Crystal, Space group, Case, measured, Functional, Remark, Result
w-ZnO:Mg with Mg at 50% of cation sites, -, "(0001) film, biaxial strain ε = 0%, one quasi-random cation arrangement in a Zn24Mg24O48 cell", -, r2SCAN meta-GGA, not checked against measurements, cell parameter a 3.254 Å; c-axis length 5.150 Å
NiAs-type platinum monobismuthide, P63/mmc, -, "a = 4.315, c = 5.49 Å (NiAs type, powder, 298 K, X-ray diffraction)", r2SCAN meta-GGA, -, unit-cell edge length a 4.379 Å; unit cell dimension c 5.544 Å
"Hf0.5Zr0.5O2:La (Pca2₁, 6.25% cation-site substitution, 1.56% of O sites vacant for charge balance)", -, "(111) film, biaxial strain ε = +3%, one quasi-random cation arrangement in a Hf15Zr15La2O63 cell", -, r²SCAN+rVV10, not checked against measurements, cell parameter a 5.345 Å; b 5.134 Å; c-axis length 5.153 Å
GaN in the zinc blende structure with zinc occupying 6.25% of the cation sites and compensating vacancies at 2.08% of the nitrogen sites, -, "fully relaxed, single Ga45Zn3N47 SQS", -, r²SCAN+rVV10, not checked against measurements, cell parameter a 4.504 Å
"Hf-site co-substituted SrHfO3 perovskite (1 Y + 1 Ta, 8-f.u. cell)", -, "minimum-energy configuration among those sampled, fully optimized, P-1 symmetry, a ≤ b ≤ c in pseudocubic notation", -, r²SCAN+rVV10, not checked against measurements, "lattice parameter along the a axis 4.081 Å; lattice constant b 4.086 Å; cell length c 4.093 Å; volume per f.u. 68.26 Å3; mean interoctahedral B–X–B bond angle 156.6 degrees; largest deviation of α, β or γ from 90° 0.3 degrees"
w-GaN:La with La at 8.33% of cation sites, -, "fully relaxed, single Ga44La4N48 SQS", -, r2SCAN meta-GGA, not checked against measurements, cell parameter a 3.256 Å; c-axis length 5.261 Å
wurtzite GaN co-doped with Mg (4.17% of cation sites) and Nb (2.08% of cation sites), -, "fully relaxed, single Ga45Mg2NbN48 SQS", -, DFT (PBEsol), not checked against measurements, cell parameter a 3.196 Å; c-axis length 5.194 Å
"HfO2, polar orthorhombic Pca21 structure, O sublattice 1.56% vacant with no charge compensation", -, "(001) film, biaxial misfit strain 0%, Hf32O63 computational cell", -, DFT (PBEsol), not checked against measurements, cell parameter a 5.227 Å; b 5.017 Å; c-axis length 5.033 Å
perovskite polymorph of BaSnO3, -, "(001) epitaxial film at a biaxial misfit strain of 0%, I4/mcm phase, pseudocubic axes chosen so that a ≤ b", -, DFT (PBEsol), not checked against measurements; its symmetry isn't settled, lattice parameter along the a axis 4.122 Å; lattice constant b 4.122 Å; cell length c 4.120 Å; volume per f.u. 70.02 Å3; mean interoctahedral B–X–B bond angle 175.8 degrees
the 180° domain wall on (010) in polar orthorhombic (Pca21) Hf0.911Si0.089O2, -, "with the tetragonal pattern reversed and the polar layers in register, which is locally Pbca, one random arrangement of 168 sites", -, r²SCAN+rVV10, -, single-domain lattice constant a 5.288 Å; lattice constant b (of a single domain) 4.998 Å; single-domain lattice constant c 5.010 Å
perovskite SrTiO3 with 2 Al for Ti and 1 O vacancy in 8 formula units, -, "lowest arrangement found, stress-free, space group Amm2, pseudocubic axes a ≤ b ≤ c", -, DFT-LDA, not checked against measurements, "lattice parameter along the a axis 3.818 Å; lattice constant b 3.818 Å; cell length c 3.851 Å; volume per f.u. 56.14 Å3; mean interoctahedral B–X–B bond angle 170.4 degrees; largest deviation of α, β or γ from 90° 0.1 degrees"
wurtzite AlN co-doped with Ca (25% of cation sites) and Hf (25% of cation sites), -, "fully relaxed, single Al24Ca12Hf12N48 SQS", -, r2SCAN meta-GGA, not checked against measurements, cell parameter a 3.417 Å; c-axis length 5.172 Å
w-ZnO:Be with Be at 50% of cation sites, -, "fully relaxed, single Zn24Be24O48 SQS", -, DFT-LDA, not checked against measurements, cell parameter a 2.929 Å; c-axis length 4.741 Å
sphalerite-structure Al0.67Sc0.33N:In (12.5 at.% of cations), -, "fully relaxed, single Al26Sc16In6N48 SQS", -, DFT (PBEsol), not checked against measurements, cell parameter a 4.604 Å
rock salt GaN with Ca on 25% of the cation sites and Ta on 12.5% of the cation sites, -, "stress-free, one quasi-random Ga30Ca12Ta6N48 cell", -, DFT (PBEsol), not checked against measurements, cell parameter a 4.519 Å
wurtzite AlN co-doped with Mg (12.5% of cation sites) and Ti (12.5% of cation sites), -, "fully relaxed, single Al36Mg6Ti6N48 SQS", -, DFT-LDA, not checked against measurements, cell parameter a 3.153 Å; c-axis length 4.941 Å